the aqueous cleavage of the Si-N bond of SiCl(OH)2-NHSiH3 (a cluster model of nitride with leftover Cl) by H3PO4, 3 further explicit waters, etchant at 1 mol/L, associative path | ωB97M-V/C-PCM//B3LYP-D4 (remark: this method missed its lab check) | Gibbs free energy of the reactant complex relative to the separated reactants at 25 °C: 14.4 kJ mol⁻¹ | ΔG_TS1 relative to the sum of the isolated reactants (Si–O bond making, T = 25 °C): 35.1 kJ mol⁻¹ | G(first intermediate, adduct) − G(separated reactants) at 25 °C: 12.7 kJ mol⁻¹ | ΔG(TS2, 2 H transfers) vs. separated reactants at 25 °C: 21.6 kJ mol⁻¹ | ΔG of the second intermediate vs. separated reactants (adduct, 25 °C): 4.5 kJ mol⁻¹ | Gibbs free energy of TS3 (Si-N bond cleavage) relative to the separated reactants at 25 °C: 23.9 kJ mol⁻¹
the aqueous cleavage of the Si-Cl bond of SiCl(OH)2-Cl by OH⁻, 3 further explicit waters, etchant at 1 mol/L, direct path with no adduct | ωB97M-V/SMD//B3LYP-D4 (remark: this method missed its lab check) | Gibbs free energy of the reactant complex relative to the separated reactants at 25 °C: -41.5 kJ mol⁻¹ | Gibbs energy at 25 °C of the activated complex (formation of Si–O, rupture of Si–Cl, 3 hydrogen transfers) taking the separated reactants as zero: 5.7 kJ mol⁻¹ | free energy of the product complex with respect to the isolated reactants at 25 °C: -130.8 kJ mol⁻¹
HF2⁻ attack on Si(GeH3)(OH)2–H (molecular model of SiGe) in water with rupture of the Si–H bond, 3 further explicit waters, etchant at 1 mol/L, associative path | PBE0-D3(BJ)/SMD//B3LYP-D4 (remark: this method missed its lab check) | Gibbs free energy of the reactant complex relative to the separated reactants at 25 °C: 8.6 kJ mol⁻¹ | Gibbs energy change at 25 °C on going from the separated reactants to transition state 1 (Si-F formation accompanied by 2 H transfers): 54.0 kJ mol⁻¹ | Gibbs free energy of the intermediate (adduct) relative to the separated reactants at 25 °C: 27.6 kJ mol⁻¹ | G(TS2) − G(separated reactants) for the Si–H bond-breaking and H-transfer step at 25 °C: 50.7 kJ mol⁻¹ | free energy of the product complex with respect to the isolated reactants at 25 °C: -77.6 kJ mol⁻¹
cleavage of the Si–O bond by aqueous OH⁻ in the Si(OH)2F-OSi(OH)3 cluster model of SiO2, 6 further explicit waters, etchant at 1 mol/L, associative path | ωB97M-V/C-PCM//B3LYP-D4 (remark: this method missed its lab check) | Gibbs free energy of the reactant complex relative to the separated reactants at 25 °C: -42.3 kJ mol⁻¹ | Gibbs energy of activation for TS1 measured from the separated reactants (Si-O formation and H transfer, 25 °C): -17.9 kJ mol⁻¹ | Gibbs free energy of the intermediate (adduct) relative to the separated reactants at 25 °C: -45.7 kJ mol⁻¹ | Gibbs free energy of TS2 (Si–O bond cleavage) relative to the separated reactants at 25 °C: 0.5 kJ mol⁻¹ | free energy of the product complex with respect to the isolated reactants at 25 °C: -34.9 kJ mol⁻¹
the aqueous cleavage of the Si-Si bond of SiH(SiH3)(OH)-SiH3 (a cluster model of silicon) by water (helped by H3PO4), 3 further explicit waters, etchant at 1 mol/L, associative path | LC-ωPBE-D3(BJ)/SMD//B3LYP-D4 (remark: this method missed its lab check) | Gibbs free energy of the reactant complex relative to the separated reactants at 25 °C: 13.0 kJ mol⁻¹ | Gibbs energy of activation for TS1 measured from the separated reactants (Si-O formation and H transfer, 25 °C): 93.1 kJ mol⁻¹ | Gibbs free energy of the intermediate (adduct) relative to the separated reactants at 25 °C: 93.2 kJ mol⁻¹ | ΔG(TS2) vs. separated reactants (Si–Si cleavage, 2 H transfers, 25 °C): 115.6 kJ mol⁻¹ | free energy of the product complex with respect to the isolated reactants at 25 °C: -60.2 kJ mol⁻¹
aqueous cleavage of the Hf-O bond of Hf(OH)3-OSi(OH)3 (a cluster model of a silicate of Hf) by water, 3 further explicit waters, in pure water, hydrolysis | LC-ωPBE-D3(BJ)/SMD//B3LYP-D4 (remark: this method missed its lab check; includes the metal's uptake of water; the metal may hold too few waters; forms with a further bridge, which can be much lower, were left out) | Gibbs free energy of the reactant complex relative to the separated reactants at 25 °C: -38.1 kJ mol⁻¹ | ΔG(separated reactants → TS) at 25 °C for Hf–O rupture: 11.4 kJ mol⁻¹ | free energy of the product complex with respect to the isolated reactants at 25 °C: -21.8 kJ mol⁻¹
reaction of H3O⁺(aq) with the SnO2 model cluster Sn(OH)3-OSn(OH)3 that hydrolyzes the Sn–O bond, 1 further explicit water, etchant at 1 mol/L, hydrolysis | LC-ωPBE-D3(BJ)/SMD//B3LYP-D4 (remark: this method missed its lab check; includes the metal's uptake of water; the metal may hold too few waters; with so few waters the separated reactants lie too high, so the etchant seems too reactive; forms with a further bridge, which can be much lower, were left out) | Gibbs free energy of the reactant complex relative to the separated reactants at 25 °C: -45.6 kJ mol⁻¹ | ΔG(separated reactants → TS) at 25 °C for Sn–O rupture: -10.0 kJ mol⁻¹ | free energy of the product complex with respect to the isolated reactants at 25 °C: -13.0 kJ mol⁻¹
aqueous cleavage of the Al-O bond of [C2H8AlO8]⁺ (SMILES O=C1[O][Al+:1](<-[OH2])(<-[OH2])(<-[OH2])(<-[OH2:2])[O]C1=O, between its mapped atoms) by water, 3 further explicit waters, in pure water, water exchange | r²SCAN-D4/SMD//B3LYP-D4 (remark: this method missed its lab check) | Gibbs free energy of the reactant complex relative to the separated reactants at 25 °C: -26.0 kJ mol⁻¹ | ΔG(separated reactants → TS) at 25 °C for Al–O rupture: 10.2 kJ mol⁻¹ | free energy of the product complex with respect to the isolated reactants at 25 °C: -29.6 kJ mol⁻¹
aqueous H2O2/H3O⁺ oxidation of the Ge-Si bond in the SiGe model cluster GeH2(SiH3)-SiH3, 3 further explicit waters, etchant at 1 mol/L, its parts already together, one-step oxidation | PBE0-D3(BJ)/SMD//B3LYP-D4 (remark: this method missed its lab check) | Gibbs free energy of the reactant complex relative to the separated reactants at 25 °C: 21.6 kJ mol⁻¹ | Gibbs energy of the transition state relative to the separated reactants (Ge-O forms, Si-O forms, Ge-Si breaks, O-O breaks and 2 H transfers, 25 °C): 121.3 kJ/mol | free energy of the product complex with respect to the isolated reactants at 25 °C: -392.1 kJ mol⁻¹
NH3-mediated Ge–Si bond scission in the SiGe model cluster GeH2(SiH3)-SiH3 in water, 3 further explicit waters, etchant at 1 mol/L, direct path with no adduct | r²SCAN-D4/SMD//B3LYP-D4 (remark: this method missed its lab check) | Gibbs free energy of the reactant complex relative to the separated reactants at 25 °C: 28.8 kJ mol⁻¹ | Gibbs free energy change from the separated reactants to the bond-cleaved intermediate bearing a new group on the central atom at 25 °C: 165.1 kJ mol⁻¹ | ΔG(TS2, 2 H transfers) vs. separated reactants at 25 °C: 165.6 kJ mol⁻¹ | free energy of the product complex with respect to the isolated reactants at 25 °C: 47.9 kJ mol⁻¹
the aqueous cleavage of the Si-N bond of Si(OH)3-N(SiH3)2 (a cluster model of silicon nitride) by HF with H3PO4, 3 further explicit waters, etchant at 1 mol/L, its parts already together, associative path | r²SCAN-D4/SMD//B3LYP-D4 (remark: this method missed its lab check) | Gibbs free energy of the reactant complex relative to the separated reactants at 25 °C: 9.9 kJ mol⁻¹ | ΔG_TS1 relative to the sum of the isolated reactants (Si–F bond making, T = 25 °C): 51.1 kJ mol⁻¹ | G(first intermediate, adduct) − G(separated reactants) at 25 °C: 29.5 kJ mol⁻¹ | ΔG(TS2, 2 H transfers) vs. separated reactants at 25 °C: 25.4 kJ mol⁻¹ | ΔG of the second intermediate vs. separated reactants (adduct, 25 °C): 20.1 kJ mol⁻¹ | G(TS3, H transfer) − G(isolated reactants) at 25 °C: 37.7 kJ mol⁻¹
Si-H bond cleavage in Si(OSiH3)2(SiH3)-H (cluster model of Si native oxide) by aqueous HF2⁻, 3 further explicit waters, etchant at 1 mol/L, associative path | r²SCAN-D4/SMD//B3LYP-D4 (remark: this method missed its lab check) | Gibbs free energy of the reactant complex relative to the separated reactants at 25 °C: 31.3 kJ mol⁻¹ | Gibbs energy of activation for TS1 measured from the separated reactants (Si-O formation and H transfer, 25 °C): 74.2 kJ mol⁻¹ | G(first intermediate, adduct) − G(separated reactants) at 25 °C: 69.4 kJ mol⁻¹ | Gibbs energy of the second transition state relative to the separated reactants (Si-F forms, Si-O breaks and H transfer, 25 °C): 100.3 kJ/mol | ΔG of the second intermediate vs. separated reactants (adduct, 25 °C): 30.8 kJ mol⁻¹ | Gibbs energy of the third transition state relative to the separated reactants (Si-H breaks and H transfer, 25 °C): 48.2 kJ/mol
the aqueous cleavage of the Si-H bond of Si(OSiH3)3-H (a cluster model of silicon's native oxide) by F⁻ with NH4⁺, 3 further explicit waters, etchant at 1 mol/L, its parts already together, associative path | LC-ωPBE-D3(BJ)/SMD//B3LYP-D4 (remark: this method missed its lab check) | Gibbs free energy of the reactant complex relative to the separated reactants at 25 °C: 26.2 kJ mol⁻¹ | ΔG_TS1 relative to the sum of the isolated reactants (Si–F bond making, T = 25 °C): 40.5 kJ mol⁻¹ | Gibbs free energy of the intermediate (adduct) relative to the separated reactants at 25 °C: 34.3 kJ mol⁻¹ | Gibbs energy ΔG of the second TS (silicon–hydrogen bond cleavage and 2 hydrogen transfers) relative to the separate reactants at 25 °C: 81.7 kJ mol⁻¹ | free energy of the product complex with respect to the isolated reactants at 25 °C: -49.7 kJ mol⁻¹
cleavage of the Ge–H bond in the SiGe cluster model GeH(SiH3)2-H by aqueous F⁻, 3 further explicit waters, etchant at 1 mol/L, direct path with no adduct | r²SCAN-D4/SMD//B3LYP-D4 (remark: this method missed its lab check) | Gibbs free energy of the reactant complex relative to the separated reactants at 25 °C: 35.6 kJ mol⁻¹ | relative Gibbs free energy of the TS for Ge–O formation, Ge–H cleavage and H transfer at 25 °C (separated reactants = 0): 179.8 kJ mol⁻¹ | free energy of the product complex with respect to the isolated reactants at 25 °C: 54.9 kJ mol⁻¹
hydrolysis of the Si–N bond in the silicon nitride cluster model Si(NHSiH3)2F-NHSiH3 by water in aqueous solution, 3 further explicit waters, in pure water, associative path | DLPNO-CCSD(T)/CBS//B3LYP-D4 plus ωB97M-V/SMD solvation (remark: this method missed its lab check) | Gibbs free energy of the reactant complex relative to the separated reactants at 25 °C: 24.8 kJ mol⁻¹ | ΔG_TS1 relative to the sum of the isolated reactants (Si–O bond making, T = 25 °C): 46.6 kJ mol⁻¹ | G(first intermediate, adduct) − G(separated reactants) at 25 °C: 39.2 kJ mol⁻¹ | ΔG(TS2, 3 H transfers) vs. separated reactants at 25 °C: 80.6 kJ mol⁻¹ | ΔG of the second intermediate vs. separated reactants (adduct, 25 °C): 17.0 kJ mol⁻¹ | Gibbs free energy of TS3 (Si-N bond cleavage) relative to the separated reactants at 25 °C: 18.2 kJ mol⁻¹
the aqueous cleavage of the Si-Si bond of Si(SiH3)2F-SiH3 (a cluster model of silicon) by water, 3 further explicit waters, in pure water, associative path | PBE0-D3(BJ)/SMD//B3LYP-D4 (remark: this method missed its lab check) | Gibbs free energy of the reactant complex relative to the separated reactants at 25 °C: 19.0 kJ mol⁻¹ | Gibbs free energy of the intermediate (adduct) relative to the separated reactants at 25 °C: 71.8 kJ mol⁻¹ | ΔG(TS2) vs. separated reactants (Si–Si cleavage, 2 H transfers, 25 °C): 100.8 kJ mol⁻¹ | free energy of the product complex with respect to the isolated reactants at 25 °C: -55.0 kJ mol⁻¹